Simulation summary

A nearest-neighbor Mg_Al–V_Al pair in rhombohedral LaAlO3 (#167) (minimum-energy configuration at every charge state) was studied in DFT-r2SCAN (remark: rough, as the host's stress is far from linear; the pair may not be bound; not checked against measurements), where its pressure coefficient of the transition level's height above the valence band (-2/-4) equals 15 meV/GPa and its pressure coefficient of the transition level's depth below the conduction band (-2/-4) equals -21 meV/GPa.
The recoil ejection of H from the surface of Si(111), with one H on each top Si atom, then modified (added HF: 0.9 per nm²) (kick along the outward normal to the H atom, which has 1 H-Si bond to the surface and lies 0.69 Å below the highest atom, 1.15 nm² cell at 0 K) was studied in r2SCAN+rVV10 on r2SCAN geometries (remark: the same calculation in r2SCAN missed its lab check on differences between elements' cohesive energies), where its frozen-atom removal energy (to take neutral H far away with every atom frozen) equals 3.48 eV.
the NbSi2(10-12) surface reaction CH4* → CH3* + H* (Si-terminated slab, 15.6 at./nm² of preadsorbed Si) (in-plane cell area 1.53 nm²) was studied in harmonic transition-state theory on r2SCAN+rVV10//rev-vdW-DF2 (remark: the same calculation in rev-vdW-DF2 missed its lab check on clean surfaces' barriers; the layer has a lower arrangement that the search missed; the layer is metastable; may be too fast, as any rise to the separated fragments isn't counted), where its log10 of the reaction probability per collision from the gas (300 °C) equals -16.3.
Within r2SCAN+rVV10, tetragonal-phase HfO2 (P42/nmc) with substitutional carbon on 1.56% of the anion sublattice and 1.56% of oxygen sites left empty as compensating vacancies (Hf32CO62 supercell, zero stress) (remark: the tetragonal cell is distorted, and is tetragonal only on average) is found to have a mean Bader charge of Hf of 2.72 e, a mean Bader charge of O of -1.37 e and a mean Bader charge of C of -2.04 e.
Within rev-vdW-DF2//r2SCAN+rVV10, the ligand transfer F* + SiCl4 → Cl* + SiFCl3, which hands Cl to a top Ga atom (originally bonded to 5 F) on GaF3(01-12) at its fivefold site (2.01 nm² cell) (remark: r2SCAN+rVV10 missed its lab check on barriers; a more strongly bound state lies off this path) is found to have an overall barrier (largest rise from any state to a later one, desorption included) of 0.38 eV.
Within rev-vdW-DF2, the band of the symmetric C-H stretch of CH3 bonded to three Ru (3 modes per cell) at the reacting site after the step AlMe2* → AlMe* + Me* (earlier: AlMe3 monomer dissociates at its bond to Me) on bare Ru(0001) surface (in-plane cell area of 1.0 nm²) (remark: not checked against measurements; one Me had left the Al atom beforehand, which the equation doesn't show; the product may have lower forms) is found to have an infrared intensity (per cell, field normal to the surface) of 1.4 km/mol.
thermal atomic layer deposition of molybdenum on Mo(321) from Mo(ethylbenzene)2 with N2H4 as the co-reactant (doses: 10 Pa for 2 s then 100 Pa for 10 s, with 5 s purges, PhEt: ethylbenzene) was studied in a mean-field microkinetic model on rev-vdW-DF2 (worse than guessing on published processes) (remark: this model missed its lab check; every site acts as a step edge in the model; the precursor already loosens a ligand as it lands; the model has no sink for the precursor's carbon, so any that stays limits growth; saturation is unsure, as dense layers rebuild the surface; by-products leave only because the model's crowding weakens their binding; self-limited growth, with solid MoC favoured), where its net Mo growth per cycle (400 °C) equals 0.54 atoms/nm².
one Rh-for-Al substitution 5.3 Å deep in Al3Ta(110) with Al termination was studied in rev-vdW-DF2, where its height of Rh above the clean surface's top atoms equals -5.37 Å, its displacement of Rh from the lattice site equals 0.03 Å, its distance from Rh to the nearest Al equals 2.62 Å, its distance from Rh to the nearest Ta equals 2.90 Å, its Bader charge of Rh equals -2.21 e and its largest displacement of a host atom equals 0.15 Å.
Within HSE06 (relaxed in HSE06), H interstitial in amorphous In-Hf-O (In:Hf = 5:1) (Fermi energy at EC, chemical potential set by ½H2) (remark: a learned potential made the glass; not checked against measurements) is found to have a standard deviation over sites of the formation energy (charge +1) of 0.18 eV and a standard deviation over sites of the formation energy (charge -1, counting only the hydride at -1) of 0.31 eV.
Within RPBE//rev-vdW-DF2, the reaction Pt(CH3)2(CO)* → Pt(CH3)2* + CO* on Pt(111) (remark: this method puts whole depositions too far uphill) is found to have a reaction energy (each species adsorbed separately) of -0.26 eV.
Ge on Zr's site next to Sr on Zr's site in monoclinic ZrO2 (P21/c) (in its lowest form at each charge) was studied in DFT-HSE06 (remark: not checked against measurements), where its relaxation volume (charge -2, Fermi level at the valence band top) equals 8.7 Å³, its relaxation volume (charge -2, Fermi level at the conduction band bottom) equals 9.9 Å³, its slope of the formation energy with tensile biaxial strain in the (001) plane (charge -2, Fermi level at the valence band top) equals -138 meV/% and its slope of the formation energy with tensile strain under uniaxial stress along [100] (charge -2, Fermi level at the valence band top) equals -125 meV/%.
an O vacancy near the interface of Hf0.5Zr0.5O2/SiO2 on Si(001) (2.2 Å into the amorphous SiO2 from interface 4, the lower (001) face of Si against SiO2, at a site bonded to 2 Si) was studied in DFT-HSE06 (remark: one site in one model; one charge is only metastable; this method missed its lab check; includes rebonding), where its mass-weighted displacement ΔQ between the charge states (+1/0) equals 11.7 amu^½ Å.
Zr(NMe2)4 adsorbed on bare TiN(111), ending in Ti (not dissociated, surface concentration 0.68E14 cm-2) was studied in r2SCAN+rVV10 (remark: this method missed its lab check; the slab's magnetism is unchecked; the slab's magnetism is probably much exaggerated; at best metastable, as a reacted form is lower in r2SCAN+rVV10), where its adsorption energy (negative if bound) equals -3.54 eV.
The point defect Cd_Nb in Nb (#229) was studied in RPBE on r2SCAN geometries (remark: not checked against measurements), where its solution energy (against bulk Cd) equals 0.47 eV.
A nearest-neighbor Mg_Al–V_N pair in 2H-AlN (charge -1, spin 1/2, about Cs symmetry, nucleus: Mg with 3 N at 2.03 to 2.07 Å, part of the defect, 3.0 Å from the atom with the most spin) was studied in DD-PBE0 on HSE06 geometries, where its quadrupole coupling eQVzz/h of ²⁵Mg equals 10.1 MHz and its net spin on the atom (in its Voronoi cell) equals 0.060 electrons.
Within HSE06 on r2SCAN geometries, an In atom (bonded to 6 O; 3.91 Å from the defect) at interstitial H (charge -1; as H on metal; nearest metals Zn at 1.7 Å, Zn at 1.7 Å, Zn at 2.9 Å, Zn at 3.1 Å and Zn at 3.2 Å) in amorphous In-Zn oxide (In:Zn = 1:5) (remark: such values missed their lab check, which had only other elements; a learned potential made the glass; usually not the lowest form at this charge) is found to have a quadrupole coupling C_Q of ¹¹⁵In of 147 MHz.
Within r2SCAN+rVV10, an unsupported 6-cation-layer ZrO2 (-111) slab cleaved from the monoclinic P21/c phase (2 H2O per side, doping 1 Sr_Zr and 1 V_O per 44 Å² cell, dopants in the cation layer under the surface one) (remark: not checked against measurements) is found to have a mean effective coordination number of Sr of 7.5, a mean bond length of Sr of 2.476 Å, a mean Bader charge of Sr of 1.60 e, a shortest distance from Sr to O vacancy of 3.67 Å and a mean change in the bond vectors far from the dopants of 0.02 Å.
Within PBEsol on r2SCAN+rVV10 geometries, a wurtzite Al0.86B0.14N(0001) thin film sandwiched between WSi2(110) electrodes under short-circuit conditions (8 cation planes thick, ordered alloy with zigzag chains of the rarer cation, tetragonal WSi2 strained to fit the film, single domain) (remark: the same calculation in HSE06 missed its lab check; an interface reacted) is found to have an electron barrier (interface that the polarization points away from) of 2.57 eV, an electron barrier (interface that the polarization points toward) of 2.12 eV, a hole barrier (interface that the polarization points away from) of 1.81 eV and a hole barrier (interface that the polarization points toward) of 2.27 eV.
Within DD-PBE0 on r2SCAN geometries, interstitially incorporated Rh in amorphous SrTiO3 (total charge -1, EF halfway between the band edges, sample mean over cells with the metal at each cell's lowest-energy site) (remark: not checked against measurements; a learned potential made the glass) is found to have a solution energy (against a free Rh atom) of -1.10 eV.
Within G0W0@ωB97X-D3(BJ)//ωB97X-D3(BJ), gaseous Ga(NCO) (name: (isocyanato)gallium) (remark: not checked against measurements) is found to have a binding energy of occupied level 2 (counted from the highest, with levels of like energy grouped) of 10.8 eV, a binding energy of occupied level 3 (counted from the highest, with levels of like energy grouped) of 15.3 eV, a binding energy of occupied level 4 (counted from the highest, with levels of like energy grouped) of 16.6 eV, a binding energy of occupied level 5 (counted from the highest, with levels of like energy grouped) of 17.7 eV, a binding energy of occupied level 6 (counted from the highest, with levels of like energy grouped) of 26.9 eV and a binding energy of occupied level 7 (counted from the highest, with levels of like energy grouped) of 28.2 eV.
Within DFT-r2SCAN, a nearest-neighbor F_N–Mn_Ga pair in wurtzite GaN (#186) (charge +1, Cs symmetry, atom: the defect's F, with 3 Ga and 1 Mn as neighbours) is found to have a single-atom (Einstein) wavenumber (stiffest axis, with all other atoms held) of 261 cm-1, a single-atom (Einstein) wavenumber (middle axis, with all other atoms held) of 255 cm-1 and a single-atom (Einstein) wavenumber (softest axis, with all other atoms held) of 237 cm-1.
Within PBEsol on rescaled r2SCAN geometries, He trapped at a vacancy of Mo in Mo3Al (#223) (V_Mo-trapped He, 10 Mo/4 Al coordination, V_Mo formation counted, referenced to He(g) and pure Mo) (remark: not checked against measurements) is found to have a solution energy (without zero-point energy) of 4.73 eV and a solution energy (with zero-point energy from r2SCAN) of 4.81 eV.
An O atom (bonded to 1 In, 1 Ga and 1 Zn at 1.82 to 2.07 Å) in amorphous In-Ga-Zn oxide (In:Ga:Zn = 10:1:1) (defect-free, quenched sample 7) was studied in r2SCAN with semicore states (remark: such values missed their lab check; a learned potential made the glass), where its quadrupole coupling C_Q of ¹⁷O equals 4.56 MHz.
Within r2SCAN + T-matrix and Boltzmann transport, the point defect Cr_Al in sapphire (Al2O3) (1 × 10^20 defects per cm^3, each with charge -1 and 4 unpaired electrons, no scattering by free carriers, mean over crystal directions) (remark: this method missed its lab check on dopants that give free carriers; the defect's scattering is probably a little low; leaves out scattering by the defect's spin or reorientation) is found to have a lattice thermal conductivity at 300 K (with only the defect's force-constant change) of 30.8 W/(m K).